DFT results

Formula  Space group  Method  E$_f$ [eV per atom]  expt.
Y-Rh-In compound YRh$_3$In$_2$  No. 164  r2SCAN  -0.71  -
merenskyite (palladium ditelluride)  -  r2SCAN+rVV10  -0.35  formation enthalpy = -75.75 kJ/mol, or -0.2617 eV/atom (298.15 K, solution calorimetry)
scandium hafnium nitride ScHf$_5$N$_6$  No. 12  PBEsol  -1.95  -
thorium carbide Th$_4$C$_3$  No. 166  r2SCAN+D4  -0.38  ThC0.75 (alloy, Fm-3m): formation enthalpy = -16.6 kcal/mol (298 K, oxygen bomb calorimetry)